Calculations on PbSn2In3Li2 [#47] (+1.5% biaxial strain parallel to (001)) with GGA-PBE (remark: doubtful) yield an energy difference ΔE with respect to the unstrained lattice of 1.046 meV per atom. Calculations on Mn2YbSb2 [#164] (-2% biaxial strain parallel to (0001)) with SevenNet-l3i5 (machine-learned potential) yield an energy difference ΔE with respect to the unstrained lattice of 2.298 meV per atom and an average of the two in-plane principal stresses (tension taken as positive) of -0.698 GPa. With GGA-PBEsol, we obtain for a sheet of WRe2S3Se3 (-2% biaxial strain in its plane) an energy difference ΔE with respect to the unstrained lattice of 10.41 meV per atom and a mean normal membrane stress (tension positive) of -2.808 N/m. Calculations on Al4NiRu [#166] ((10-10) in-plane biaxial strain of +3%, no out-of-plane cell relaxation) with PET-OMat-S (machine-learned potential) yield an energy difference ΔE with respect to the unstrained lattice of 21.59 meV per atom and an average of the two in-plane principal stresses (tension taken as positive) of 6.720 GPa. Calculations on Al3CuCo [#107] (-2% biaxial strain parallel to (001)) with GGA-PBEsol (remark: doubtful) yield an energy difference ΔE with respect to the unstrained lattice of 5.493 meV per atom. Calculations on Mg2PBr [#160] (-1% biaxial strain parallel to (11-20)) with SevenNet-0 (machine-learned potential) yield an energy difference ΔE with respect to the unstrained lattice of 0.599 meV per atom and an average of the two in-plane principal stresses (tension taken as positive) of -0.353 GPa. With PET-MAD-S 1.6 (machine-learned potential), we obtain for Zr3Ge3N8 [#146] ((0001) in-plane biaxial strain of +2%, no out-of-plane cell relaxation) an energy difference ΔE with respect to the unstrained lattice of 7.172 meV per atom and an average of the two in-plane principal stresses (tension taken as positive) of 3.921 GPa. Calculations on alpha-quartz SiO2 (+2.4% biaxial strain parallel to (10-10)) with PET-MAD-S 1.6 (machine-learned potential) yield an energy difference ΔE with respect to the unstrained lattice of 4.824 meV per atom and an average of the two in-plane principal stresses (tension taken as positive) of 2.441 GPa. Calculations on a 2D slab of Mo2SSe3 (-3% uniaxial strain along the shortest lattice vector) with MACE-MPA-0 (machine-learned potential) yield an energy difference ΔE with respect to the unstrained lattice of 11.29 meV per atom and a 2D uniaxial stress σ (positive in tension) of -4.004 N/m. Calculations on GeSiN2O [#9] (uniaxial [010] strain of +2%) with MACE-MPA-0+D3(BJ) (machine-learned potential) yield an energy difference ΔE with respect to the unstrained lattice of 2.509 meV per atom and a uniaxial tensile stress (negative in compression) of 3.117 GPa. With GFN1-xTB (tight binding), we obtain for Al8As7Sb [#6] ((001) in-plane biaxial strain of +2%, no out-of-plane cell relaxation) an energy difference ΔE with respect to the unstrained lattice of 7.815 meV per atom and an average of the two in-plane principal stresses (tension taken as positive) of 2.688 GPa. With PET-OMat-S (machine-learned potential), we obtain for Sn4Au2NiCo [#10] (+3% biaxial strain parallel to (100)) an energy difference ΔE with respect to the unstrained lattice of 16.26 meV per atom and an average of the two in-plane principal stresses (tension taken as positive) of 4.250 GPa. Calculations on Bi2SSeTe [#160] (+0.5% biaxial strain parallel to (0001)) with SevenNet-l3i5+D3(BJ) (machine-learned potential) yield an energy difference ΔE with respect to the unstrained lattice of 0.269 meV per atom and an average of the two in-plane principal stresses (tension taken as positive) of 0.298 GPa. With GGA-PBEsol, we obtain for Pb6O [#163] ((0001) in-plane biaxial strain of -3%, no out-of-plane cell relaxation) (remark: doubtful) an energy difference ΔE with respect to the unstrained lattice of 19.17 meV per atom. With GGA-PBEsol, we obtain for Al4AgNi3 [#65] (+1.5% biaxial strain parallel to (001)) (remark: doubtful) an energy difference ΔE with respect to the unstrained lattice of 3.413 meV per atom. Calculations on TiZrO4 [#65] (applied [100]–[010] shear of +1.5%) with GGA-PBEsol yield an energy difference ΔE with respect to the unstrained lattice of 0.325 meV per atom and a shear stress τ of 0.614 GPa.